First-principles data

VFeRhPt (space group Pmmm) by GGA-PBEsol (remark: doubtful) → calculated electronic band gap 0.00 eV
triclinic TaNb$_2$Ru$_3$Ni$_3$Cu$_3$ (space group #2) by r²SCAN+rVV10 → formation energy -0.19 eV per atom